First-principles data

r²SCAN run on amorphous SiO2 MIM capacitor with (0001)-oriented Ru electrodes, 1.1 added O atoms per nm² and one Ru replaced by Si, in the electrode's outer plane at interface 1, at a site bonded to 1 O + 9 Ru, 10.5×10¹³ per cm² (remark: one site in one model) finished: Si–Ru bond length, the shortest bond of the Si atom = 2.47 Å, Bader charge on Si = 0.28 e